Simulation summary

Crystal  Space group  Case  Method  Result
TiN  Fm-3m  Sc migration by the vacancy mechanism, on Ti's site, paired with a vacancy of Ti  DFT (r2SCAN)  Bader charge on Sc in the most stable configuration 1.78 e; local magnetic moment on Sc in the most stable configuration 0 μ_B; relaxation volume in the lowest-energy state 0.1 Å^3; shortest Sc-N distance in the lowest-energy state 2.16 angstrom
4H-carborundum  -  $\mathrm{Sc_{Si}}$–$\mathrm{C_{Si}}$ center, 4H polytype, charge -1, on the Si site with 4 C at 1.88 to 1.89 Å, atom: Sc with 4 C at 2.10 to 2.15 Å, part of the defect  DFT (r2SCAN)  ground-state Bader charge of Sc 1.70 e